Simulation summary

Compound & Space group & Case & Method & Remark & Result \\
\hline
silicon carbide (SiC) & P6₃mc, no. 186 & Li interstitial at the (6,2) double Shockley stacking fault on the (0001) plane, 4H polytype, Zhdanov numbers counted towards the Si face, charge +1, relative to its lowest site in the bulk on the polar fault's lower-energy side & HSE06 on r²SCAN geometries (VASP) & not checked against measurements; uncertain by about 0.01 eV from the potential step across the fault & site energy (2.2 Å from the fault's middle towards the anion face, beside 4 C) 0.067 eV; site energy (4.7 Å from the fault's middle towards the anion face, beside 4 C) 0.009 eV \\
the gas-phase silylation Ti(N(CH3)2)2Cl2 + SiH4 → Ti(N(CH3)2)2(SiH3)Cl + HCl & - & - & transition-state theory with Eckart tunneling on PBE0-D3(BJ)//ωB97X-D3(BJ) & not checked against measurements & log10 of the rate constant in cm³ molecule⁻¹ s⁻¹ (100 °C, high-pressure limit) -38.3; log10 of the rate constant in cm³ molecule⁻¹ s⁻¹ (200 °C, high-pressure limit) -33.1; log10 of the rate constant in cm³ molecule⁻¹ s⁻¹ (300 °C, high-pressure limit) -29.6; log10 of the rate constant in cm³ molecule⁻¹ s⁻¹ (400 °C, high-pressure limit) -27.1 \\